Calculated properties

AgBiOSe (P4/nmm) | vdW-DF-cx | magnetic moment per atom 0.00 μB/atom
antiperovskite Ti₃TlN | r2SCAN | magnetic moment per atom 0.00 μB/atom